crystal; symmetry; case; theory; remark; isolated-ledge energy per unit length extrapolated from vicinal surfaces with 4.1–14.9 Å wide terraces [meV/Å]
Ir; Fm-3m; step along [001] on the (110) surface, unreconstructed, one layer high; r²SCAN+rVV10 on rescaled PBEsol geometries; "this method missed its lab check; not converged with the slab's thickness or the k-mesh"; 75.2